| Formula | Symmetry | System | Theory | Remark | Result |
|---|---|---|---|---|---|
| W(110) + 4.7 H/nm² (adsorbed on the bare surface) | - | 0.85 nm² cell | RPBE//r²SCAN+rVV10 | r2SCAN+rVV10 missed its lab check on level shifts | electronic work function 4.55 eV; modification-induced work function change, ΔΦ -0.10 eV |
| pristine Ru(0001) | - | Cl atom (bonded to 3 Ru of the surface; one of 3 alike) of reacted GeCl4 (split into ClGe (on Ru) and 3 × Cl (on Ru)), coverage 0.99 per nm² | r²SCAN on r²SCAN+rVV10 geometries | other products may be lower | Bader charge on Cl in the ground state -0.46 e; Bader atomic charge q(Cl) in the core-hole final state, hole charge counted -0.02 e; screening electrons gained by the adsorbate with the core hole (Bader count, which overstates charge transfer) 0.64; peak-to-peak variation of the initial-state chlorine 2p3/2 shift among like atoms 0.08 eV |
| SrCu₂Ga | R-3m | (10-11) top surface, current in that plane and perpendicular to [-12-10], single crystal with fully diffuse surfaces | r²SCAN + a Boltzmann size-effect model | not checked against measurements; its bulk resistivity comes from a calculation that missed its lab check | line resistivity at 295 K (5 nm CD, aspect ratio 1) 221 μΩ cm; line resistivity at 295 K (10 nm CD, aspect ratio 1) 151 μΩ cm; line resistivity at 295 K (20 nm CD, aspect ratio 1) 114 μΩ cm |
| a free-standing (11-20) film of 10 cation layers cut from wurtzite (P63mc) AlN | - | with 1 H2O taken up on each face per 27 Å² cell | PBEsol on r²SCAN+rVV10 geometries | not checked against measurements; sensitive to the arrangement of H | absolute value of the vacuum-level discontinuity across the film 0.00 eV |
| neutral Os atom interacting with a neutral Bi atom in vacuum | - | lowest electronic state found, relative to the separate atoms | scalar-relativistic Hartree-Fock | not checked against measurements | pair interaction energy at an interatomic distance of 1 Å 383.3 eV; pair interaction energy at an interatomic distance of 1.1 Å 248.3 eV |
| second transition state in the aqueous cleavage of the Si-O bond of SiF3-OSi(OH)3 (a cluster model of SiO2) by HF with HCl | - | 3 further explicit waters, etchant at 1 mol/L, its parts already together, associative path; at this point: Si-O forms and H transfer | ωB97M-V/SMD//B3LYP-D4 | - | Si-O WBO (bond to leaving group) 0.57; IAO charge on the central Si atom 2.04 e; intrinsic atomic orbital (IAO) charge of the departing oxygen -0.99 e; Si-O WBO (bond being formed) 0.07 |
| monoclinic zirconia | P2₁/c | interstitial N atom (Nᵢ), charge -1, on the O site with 3 Zr at 2.05 to 2.16 Å | r2SCAN | - | atoms-in-molecules (AIM) charge of one oxygen atom 1.5 Å from the defect's center -0.91 e; atoms-in-molecules (AIM) charge of one zirconium atom 2.1 Å from the defect's center 2.60 e; average partial charge from Bader analysis of 2 zirconium atoms 2.2 Å away from the defect center 2.60 e; atoms-in-molecules (AIM) charge of one oxygen atom 2.5 Å from the defect's center -1.29 e; Bader charge on a single O atom at 2.7 Å from the defect centre, the lower of 2 distinct values there -1.35 e; O Bader charge averaged over 2 atoms of the type with the higher signed value among 2 types 2.7 Å from the defect center -1.29 e |
| gas-phase abstraction Rh(acac)(cod) + H → Rh(CH3C(O)CHC(CH2)O)(cod) + H2 | - | acac: acetylacetonate, cod: 1,5-cyclooctadiene | r²SCAN-D4//ωB97X-D3(BJ) | the same calculation in ωB97M-V missed its lab check on activation energies | Δ‡H at 298 K (doublet PES, referenced to separated reactants) -3.6 kJ mol⁻¹ |
| Si dangling bond (backed by two Si and one O) with added H near the interface of La-doped HfO2/SiO2 on Si(001) | - | 0.5 Å into the Si from interface 1, the upper (001) face of Si against SiO2 | HISS | one site in one model; shallow levels aren't counted; a lower structure may be missing | stable defect charge state q from VBM to CBM of Si 0.00 e |
| H₂S adsorbed on the amorphous InGaZnO₄ surface carrying 6.9 OH per square nanometre | - | coverage 0.86 per nm², reacted: split into SH (on Zn) and H (on O), 1 S-H bond opened | RPBE-D3//r²SCAN+rVV10 | not checked against measurements; one small patch, and a learned potential made the glass; the surface is metastable, as it has a lower form; other products may be lower | energy change on reactive adsorption of the gas-phase molecule (negative if exothermic) -1.15 eV |
| h-BN-like GaN with 33.3% Sc substitution on the cation sublattice, layers constrained to be planar | - | clamped to the wurtzite phase's (0001) plane at +2% biaxial strain, one quasi-random Ga32Sc16N48 cell | r²SCAN+rVV10 | not checked against measurements | a-axis lattice parameter 3.365 Å; c lattice parameter 4.689 Å |
| lanthanum–yttrium co-doped tetragonal Hf₀.₅Zr₀.₅O₂ (P42/nmc), on 3.12% and 3.12% of cation sites respectively, with 1.56% of O sites vacant as compensation | - | stress-free, one quasi-random Hf15Zr15LaYO63 cell | r²SCAN+rVV10 | the tetragonal cell is distorted, and is tetragonal only on average | effective coordination number of lanthanum 7.6; mean bond length of lanthanum atoms 2.468 Å; effective coordination number of hafnium 6.5; mean bond length of hafnium atoms 2.129 Å; effective coordination number of zirconium 6.7; mean bond length of zirconium atoms 2.153 Å |
| clean Si(100)-p(2×2) surface with asymmetric dimers | - | C atom (bonded to 3 H and C) of intact adsorbed HNEtMe, coverage 0.85 per nm² | r²SCAN ΔSCF on r²SCAN+rVV10 geometries | not checked against measurements | core-level C 1s binding-energy shift (relative to C bonded to 3 H and C in gaseous HNEtMe) 0.04 eV; initial-state part of the C 1s shift (relative to C bonded to 3 H and C in gaseous HNEtMe) 1.68 eV; final-state (screening) part of the C 1s shift (relative to C bonded to 3 H and C in gaseous HNEtMe) -1.64 eV |
| the reaction CCCC* → CCC* + C* on Ir(111) | - | - | r²SCAN+rVV10//rev-vdW-DF2 | not checked against measurements | reaction energy with each species adsorbed separately -0.58 eV |
| amorphous oxide with a metal composition of In:Ga:Zn = 2:2:1 | - | H atom (neighbours In at 1.75 Å (which has 4 O); nearest O at 2.50 and 2.70 Å) at interstitial H (charge -1; as H on metal; nearest metals In at 1.8 Å, Ga at 2.7 Å, In at 2.9 Å, Ga at 3.3 Å and Ga at 3.7 Å) | HSE06 on r²SCAN geometries | such values missed their lab check, which had only other elements; a learned potential made the glass; usually not the lowest form at this charge; includes a lasting rearrangement of the glass | C_Q(²H) 0.056 MHz; asymmetry parameter of the nuclear quadrupole interaction 0.05 |
| wurtzite-phase Al₀.₆₇Sc₀.₃₃N (0001) layer between two grounded Ti-terminated TiN (111) contacts | - | 8 cation planes thick, ordered alloy with zigzag chains of the rarer cation, rock-salt TiN strained to fit the film, abrupt single-domain model, with 1/3 N removed for each outermost cation at its top interface, polarized away from the top interface | r²SCAN+rVV10 | not checked against measurements; the electrode is strained by up to 5.6%; includes any change in the interface's reconstruction | energy change from the stoichiometric interface (relative to N2 at 0 K, uncorrected) 3.45 eV per N removed |
| N dangling bond (backed by three Ga) with O in place of the N near the interface of SiO2 on the polar faces of Al0.25Ga0.75N | - | 1.1 Å into the Al0.25Ga0.75N from interface 2, the N face, (000-1), of Al0.25Ga0.75N against SiO2 | HISS | one site in one model; not checked against measurements | passivation reaction energy (negative if exothermic) exchanging atoms with O2 molecules and N2 molecules (Fermi level at mid-gap of Al0.25Ga0.75N) -4.44 eV |
| La- and F-doped o-Hf₀.₅Zr₀.₅O₂ (Pca2₁), La on 3.12% of cation sites and F on 1.56% of anion sites | - | stress-free, one quasi-random Zr16Hf15LaO63F cell | r²SCAN+rVV10 | - | density 8.112 g cm⁻³; effective polar optical phonon frequency 302 cm-1 |
| clean TiN(100) | - | reaction Mo(MeCp)(CO)2(NO) → Mo(MeCp)(CO)(NO)* + CO* (Mo(MeCp)(CO)2(NO) = dicarbonyl(methylcyclopentadienyl)(nitrosyl)molybdenum), 1.16 nm² cell, gas at 10 Pa | transition-state theory on rev-vdW-DF2//r²SCAN+rVV10 | this method missed its lab check on sticking probabilities; the product can fall back, so it assumes a further step that takes 1 s; with estimated vibrations | log10 of the site-normalised net rate (s⁻¹) at 150 °C, parallel reactions not considered -7.6; log10 of the site-normalised net rate (s⁻¹) at 250 °C, parallel reactions not considered -6.1; log10 of the site-normalised net rate (s⁻¹) at 350 °C, parallel reactions not considered -5.1; log10 of the site-normalised net rate (s⁻¹) at 450 °C, parallel reactions not considered -5.3 |
| surface step AlH₂(N(CH₃)₂)* → AlH(N(CH₃)₂)* + H* on the Al/Ir-terminated IrAl(110) surface | - | - | r²SCAN+rVV10//rev-vdW-DF2 | the same calculation in rev-vdW-DF2 missed its lab check | transition-state energy referenced to the vapour-phase reactant -4.13 eV |
| model SiOCH: methylated a-SiO₂, 2.8 Si-CH₃ nm⁻², 1.4 OH nm⁻² | - | reaction O-H* + Ru(EtCp)2 → O-Ru(EtCp)* + EtCpH (Ru(EtCp)2 = bis(ethylcyclopentadienyl)ruthenium) at a full inhibitor layer of (dimethylamino)dimethyl(octyl)silane (bound by SiMe2(nOct)(NMe2) + H* → SiC10H23* + C2H7N; 0.7 per nm²), 1.45 nm² cell, gas at 10 Pa | transition-state theory on r²SCAN+rVV10 | not checked against measurements; one patch of a glass that a learned potential made; the slab may have a lower form; with estimated vibrations | Arrhenius activation energy referenced to the adsorbed state at 250 °C 2.26 eV; log10 of the pre-exponential factor for the reaction from the adsorbed state in s⁻¹ at 250 °C 13.2; log10 k_fwd (k_fwd in s⁻¹, adsorbed reactant) at 250 °C -8.5; log10 of the back-reaction rate constant in s⁻¹ at 250 °C 7.4; activation energy from the local Arrhenius slope for gaseous product desorption at 250 °C 1.57 eV; log10 of the prefactor of desorption of the gaseous product in s⁻¹ at 250 °C 19.2 |
| gas-phase dissociative ionization e⁻ + Co(NMe2) → Co⁺ + NMe2 + 2 e⁻ | - | - | PBE0-D3(BJ)//ωB97X-D3(BJ) | not checked against measurements; a ground state's spin is unsure; an electronic state is unsure | thermodynamic threshold (T = 0 K) 9.81 eV |
| polar Pca2₁ phase of HfO₂ with 6.25 cat.% Y and 6.25 cat.% Nb | - | stress-free, one quasi-random Hf28Y2Nb2O64 cell, single domain, axis 1 the long one and 3 along the polarization as counted from fluorite | r2SCAN | not checked against measurements | elastic modulus C11 363 GPa; elastic modulus C22 403 GPa; elastic modulus C33 396 GPa; elastic modulus C23 130 GPa; elastic modulus C13 105 GPa; elastic modulus C12 138 GPa |
| single Li atom adsorbed on a suspended 2H-MoTe₂ monolayer | - | - | r²SCAN+rVV10 | such values missed their lab check | (0/+1) level relative to the valence band maximum 0.84 eV; (0/+1) level's depth below the conduction band minimum 0.33 eV; ε(+1/0) − E_vac -4.24 eV |
| Pd2Si | P-62m | stoichiometric crystal | RPBE + transition-state theory with r²SCAN vibrations | the same calculation in r2SCAN missed its lab check on diffusion in compounds; the vibrations may not be converged with the k-points; a lower path may exist; may depend on the cell's size; the crystal distorts easily, so it may depend on the cell; may be far off, as the crystal is nearly unstable | base-10 logarithm of the in-plane (basal) diffusion coefficient of Si for net transport rather than tracer motion, in cm²/s, at 100 °C -40.7; base-10 logarithm of the in-plane (basal) diffusion coefficient of Si for net transport rather than tracer motion, in cm²/s, at 300 °C -27.9; base-10 logarithm of the in-plane (basal) diffusion coefficient of Si for net transport rather than tracer motion, in cm²/s, at 400 °C -24.3 |
| reaction MoH2(Cp)* → MoH2* + (Cp)* on Mo/N-terminated β-Mo2N(001) | - | - | harmonic transition-state theory on RPBE//rev-vdW-DF2 | no saddle, and the path may rise further | log10 of the forward rate constant in s⁻¹ at 200 °C -2.3; log10 of the forward rate constant in s⁻¹ at 300 °C 0.3; log10 of the forward rate constant in s⁻¹ at 400 °C 2.2; log10 of the site-normalized backward rate constant in s⁻¹ at unit coverages, 300 °C 10.2 |
| CaIn | Pm-3m | r2SCAN structure | LAK | the lattice has imaginary phonons at 295 K in one or more functionals | vF (Fermi-surface average) 10.5 ×10⁵ m/s |
| reaction Ti(N(CH3)2)* + H* → Ti* + HN(CH3)2* on Al-terminated Al3Ti(110) | - | - | optB88-vdW//rev-vdW-DF2 | the same calculation in rev-vdW-DF2 missed its lab check; the program warned about an electronic state; a lower minimum lies just before the saddle | barrier height from the separately adsorbed reactants 1.49 eV |
| gas-phase reaction TiCl3(NHiPr) → TiCl3(NH2) + propene | - | - | transition-state theory on r²SCAN-D4//PBE0-D3(BJ) | not checked against measurements | log10 of the high-pressure-limit rate constant in s⁻¹ at 200 °C -14.2; log10 of the high-pressure-limit rate constant in s⁻¹ at 300 °C -9.2; log10 of the high-pressure-limit rate constant in s⁻¹ at 400 °C -5.6 |
| a free-standing (011) film of 8 cation layers cut from polar orthorhombic (Pca21) Hf0.5Zr0.5O2 | - | polar axis c, Hf and Zr in alternate planes, with 1 × (NH2⁻ added on the positive face and H⁺ added on the negative face) per 37 Å² cell | one-shot HSE06 on r²SCAN+rVV10 orbitals and geometries | not checked against measurements; rough, as the bare film leaves this phase | ΔE_rxn per pair of charges added to the faces (clean-slab reference, NH₃ consumed, exothermic if negative) -0.150 eV |
| the gas-phase abstraction Ru(cymene)(chd) + OH → Ru(cyclo[C(CH(CH3)2)CHCHC(CH2)CHCH])(chd) + H2O | - | chd: 1,3-cyclohexadiene, cymene: p-cymene | ωB97X-D3(BJ) | - | Hirshfeld atomic charge of ruthenium in product 1 0.33 e; newly formed O–H bond distance in product 2 0.96 Å; O–H Mayer bond order in the second product (new bond) 1.00; O Hirshfeld charge (product 2) -0.33 e |
| clean (10-10) face of beta-Si₃N₄ | - | etch step CH3Cl(g) → CH3 (on 1 N) + Cl (on 1 Si), with the surface's N-Si parted (CH3Cl breaking its C-Cl bond), 1.32 nm² cell | r²SCAN+rVV10 | charges from the smooth valence density | QTAIM charge of the reacting N atom in the transition state -2.09 e; QTAIM charge of the reacting Si atom in the transition state 3.06 e; QTAIM charge of the reacting C atom in the transition state -0.09 e; QTAIM charge of the reacting Cl atom in the transition state -0.58 e |